PBEsol+U predicts that Y₂ZnRhO₆ (P2₁/c) (remark: without LO-TO splitting) has a maximum zone-center phonon frequency (no LO-TO splitting) of 631 cm⁻¹.
r2SCAN + SOC predicts that Nb₃TeCl₇ (P3̄m1) (remark: The undoped crystal's own electrons and holes change the coefficient by 10 μV/K or more up to 10¹⁸ per cm³ at 600 K and up to 10²⁰ at 900 K, and the second set's often at heavier doping and lower temperature too. Those values, of which some even have their sign reversed, hang on the gap, and on giving electrons and holes the same relaxation time. r2SCAN usually makes a gap too narrow. HSE06 gives these bands a gap of 1.57 eV; The holes are so heavy that they may hop rather than move in bands, which the calculation assumes) has an intrinsic a-axis conductivity per unit relaxation time (σ_a/τ) at T = 600 K of 0.0021 ×10¹⁸ per Ω m s, an intrinsic a-axis conductivity per unit relaxation time (σ_a/τ) at T = 900 K of 0.043 ×10¹⁸ per Ω m s, a σ_c/τ (undoped, 600 K) of 0.00089 ×10¹⁸ per Ω m s and a σ_c/τ (undoped, 900 K) of 0.017 ×10¹⁸ per Ω m s.
HSE06 + SOC gives Ca₂Sb₂O₂Se₃ (C2/m) a ratio of electrical conductivity to relaxation time at room temperature without doping of 1e-05 ×10¹⁸ per Ω m s, a ratio of electrical conductivity to relaxation time at 600 K without doping of 0.013 ×10¹⁸ per Ω m s and a ratio of electrical conductivity to relaxation time at 900 K without doping of 0.19 ×10¹⁸ per Ω m s.
r2SCAN+U predicts that LiFeSi₂O₆ (P2₁/c) (at a temperature of 600 K) has a v_median of heat carriers along the axis of smallest κ of 2.5 km/s and a κ-weighted median phonon lifetime for transport along the least conductive direction of 2.4 ps.